Simulation summary

- tantalum molybdenum carbide TaMoC2 (P-6m2): GGA-PBEsol bulk modulus 339 GPa